{"compound": "Zn₂AsBr", "space_group": "No. 156", "system": "ε_biax = +3% in the (11-20) plane", "method": "DFT-LDA", "average volume per atom [A^3/atom]": 24.6}